[PBEsol] W2Co21B6 (space group Fm-3m): current weighted mean free path at 300 K = 5.4 nm, currents spin polarisation towards the majority = 76 %
[PBEsol] TiMnAl2 (space group P4/mmm): current weighted mean free path at 300 K = 6.8 nm, currents spin polarisation towards the majority = 11 %
[PBEsol] low-temperature phase MnBi (space group P63/mmc): current weighted mean free path at 300 K = 10 nm, currents spin polarisation towards the majority = 58 %
[PBEsol] tetragonal FeCo4Ni4 (space group I4/mmm): current weighted mean free path at 300 K = 64 nm, currents spin polarisation towards the majority = 94 %
[PBEsol] Fe6Ge2B (space group P-62m): current weighted mean free path at 300 K = 11 nm, currents spin polarisation towards the majority = 91 %
[PBEsol] MnRh4 (space group I4/m): current weighted mean free path at 300 K = 3.9 nm, size of the currents spin polarisation = 0.0 %
[PBEsol] orthorhombic Ni4Pt3 (space group Immm): current weighted mean free path at 300 K = 32 nm, currents spin polarisation towards the majority = 66 %
[PBEsol] tetragonal Rh2VGe (space group I4/mmm): current weighted mean free path at 300 K = 5.9 nm, currents spin polarisation towards the majority = -40 %
[PBEsol] Fe3Pt4Ag (space group P4/mmm): current weighted mean free path at 300 K = 29 nm, currents spin polarisation towards the majority = 76 %
[PBEsol] tetragonal Sr3Fe2O7 (space group I4/mmm): current weighted mean free path at 300 K = 5.7 nm, size of the currents spin polarisation = 0.0 %
[PBEsol] cubic TbMgCo4 (space group F-43m): current weighted mean free path at 300 K = 18 nm, currents spin polarisation towards the majority = 82 %
[PBEsol] tetragonal Fe3Ir4 (space group I4/mmm): current weighted mean free path at 300 K = 2.8 nm, currents spin polarisation towards the majority = 17 %